Computed values

formula & case & theory & remark & result \\
\hline
a free-standing (101) film of 6 cation layers cut from anatase (I41/amd) TiO2 & 2×1 cell, bare, doped with 1 Ta for Ti and 1 N for O per 39 Å² cell, dopants in the middle layers & PBEsol on r2SCAN+rVV10 geometries & not checked against measurements & solution energy (taking up monoclinic TaON and giving off rutile TiO2) 0.569 eV per Ta; magnitude of the change on doping in the vacuum-level step 0.01 eV \\
CuAu-I ordered In$_{0.5}$Ga$_{0.5}$As & Ag$_\text{Ga}$ center, ordered alloy, ground-state structure in each charge state & HSE & not checked against measurements & relaxation volume (charge -2, Fermi level at the valence band top) 7.9 Å³; relaxation volume (charge -2, Fermi level at the conduction band bottom) -25.4 Å³; slope of the formation energy with tensile biaxial strain in the (001) plane (charge -2, Fermi level at the valence band top) 17 meV/%; slope of the formation energy with tensile strain under uniaxial stress along [100] of the tetragonal cell (charge -2, Fermi level at the valence band top) 8 meV/% \\
gas-phase ion-pair formation e⁻ + SnMe3(NMe2) → SnMe3⁻ + NMe2⁺ (rearranged) + e⁻ & - & B2GP-PLYP-D3(BJ)//ωB97X-D3(BJ) & not checked against measurements & thermochemical threshold energy at 0 K 6.92 eV \\
gas-phase reaction Si(CH3)2(N(CH3)2)2 + Si(NH2)(OSiH3)3 → Si(CH3)2(NH2)(N(CH3)2) + Si(OSiH3)3(N(CH3)2) & second reactant: a molecular model of an amino group on oxide; surface modeled: silicon oxynitride & ωB97M-V//ωB97X-D3(BJ) & - & Eckart tunneling factor at the highest transition state (100 °C) 1; Eckart tunneling factor at the highest transition state (200 °C) 1; Eckart tunneling factor at the highest transition state (300 °C) 1; Eckart tunneling factor at the highest transition state (400 °C) 1 \\
2H-MoTe$_{2}$ & Rh$_\text{Mo}$ center & DD-RSH-CAM & - & distance from the Rh atom to its nearest neighbour, Te (charge +1) 2.59 Å; displacement of the Rh atom from the lattice site (charge +1) 0.32 Å; distance from the Rh atom to its nearest neighbour, Te (charge 0) 2.60 Å; displacement of the Rh atom from the lattice site (charge 0) 0.31 Å; distance from the Rh atom to its nearest neighbour, Te (charge -1) 2.62 Å; displacement of the Rh atom from the lattice site (charge -1) 0.29 Å \\
Mg substituted at the Pd position in non-crystalline Pd$_{80}$Si$_{20}$ & mean value over the sites sampled & PBEsol on r2SCAN geometries & not checked against measurements; a learned potential made the glass; some hops differ from the host atom's; only 2 sites gave a value; sites were chosen for an easy hop of the host's atom & binding energy to a neighbouring Pd vacancy (positive if they attract) 0.13 eV \\
substitutional S at the Mo site in a freestanding 2H-MoS$_{2}$ monolayer under a tensile biaxial strain of 4% & - & HSE & a charge is only barely stable; such values missed their lab check & transition level above valence band (0/-1) 1.19 eV; transition level below conduction band (0/-1) 0.10 eV; transition level relative to the vacuum level (0/-1) -4.97 eV \\
reaction Al(CH3CH(CH2)CH3)2(CH3O)* → Al(CH3CH(CH2)CH3)(CH3O)* + CH3CH(CH2)CH3* on Al-terminated D023-ZrAl3(110) & - & harmonic transition-state theory on optB88-vdW//rev-vdW-DF2 & the same calculation in rev-vdW-DF2 missed its lab check on barriers; no saddle, as the path falls straight to the products & log10 of the forward rate constant in s⁻¹ (200 °C) 13.0; log10 of the forward rate constant in s⁻¹ (300 °C) 13.1; log10 of the forward rate constant in s⁻¹ (400 °C) 13.1; log10 of the backward rate constant in s⁻¹ (300 °C, per site at unit coverages) 9.9; log10 of the reaction probability per collision from the gas (300 °C) 0.0 \\